optB88-vdW run on A15 V₃Pd finished: DOS within ~0.4 eV of EF = 1.385 states/eV per atom
HISS run on rhombohedral Nb7 Pt1 [R-3m, No. 166] finished: DOS within ~0.4 eV of EF = 0.565 states/eV per atom
r²SCAN run on tetragonal Al4 Au1 Sc5 [P4/mmm, No. 123], neutral vacant Sc site (VSc) (site 2 of 3), cell size N_atoms = 40 finished: DOS within ~0.4 eV of EF = 0.581 states/eV per atom
HSEsol run on rhombohedral Bi3 La8 Sn1 Te4 [R-3m, No. 166], neutral vacant La site (VLa) (next to 3 Bi and 3 Te), cell size N_atoms = 32 finished: DOS within ~0.4 eV of EF = 0.243 states/eV per atom
N12 run on rhombohedral ordered Ga₀.₂₅Al₀.₇₅P₀.₂₅Sb₀.₇₅ [R3m, No. 160], neutral vacant Al site (VAl) (site 2 of 3), cell size N_atoms = 32 finished: DOS within ~0.4 eV of EF = 0.253 states/eV per atom
GGA-PBEsol run on tetragonal Pt4 Sr3 Zn4 [I-42m, No. 121], neutral vacant Pt site (VPt), cell size N_atoms = 33 finished: DOS within ~0.4 eV of EF = 0.359 states/eV per atom
MS0 run on hexagonal Ca3 In2 Mg3 [P-62m, No. 189] finished: DOS within ~0.4 eV of EF = 0.584 states/eV per atom
HSEsol run on MgZn2-type BaMg₂ finished: DOS within ~0.4 eV of EF = 0.687 states/eV per atom
r²SCAN-L run on orthorhombic Hf3 Ti2 W1 [Cmmm, No. 65] finished: DOS within ~0.4 eV of EF = 1.488 states/eV per atom
GGA-PBEsol run on rhombohedral C3 Lu8 N1 [R-3m, No. 166] finished: DOS within ~0.4 eV of EF = 0.635 states/eV per atom
GGA-PBEsol run on TiTaGe [P-62m] finished: DOS within ~0.4 eV of EF = 0.775 states/eV per atom
GGA-PBEsol run on PdSbF6 [Fm-3m], neutral Pd vacancy, 32-atom cell finished: DOS within ~0.4 eV of EF = 0.386 states/eV per atom